Computed values

rhombohedral TlScF6 (space group R-3) (P = 20 GPa) was studied in MACE-MPA-0 (machine-learned potential) (remark: without LO-TO splitting), where its highest phonon wavenumber at q = 0 (without LO–TO splitting) equals 616 cm⁻¹.
orthorhombic Mg2GaSi (space group Amm2) was studied in r2SCAN+SOC, where its formation enthalpy equals -0.12 eV per atom.
Within HISS, orthorhombic KLi2F3 (space group Immm) is found to have a theoretical direct gap Eg,dir of 10.67 eV.
CaPd2AsP3 (space group Imm2) (+2.4% biaxial strain in the (001) plane, other dimensions held) was studied in WC, where its theoretical bandgap equals 0.00 eV.